First-principles data

Compound  Symmetry  Method  Ge3N4–Si3N4 mixing energy (I-43d endmembers as reference) [meV atom⁻¹]
Si3Ge3N8  C2  r²SCAN  1.609
SiGe2N4  I-42d  PBEsol  -4.238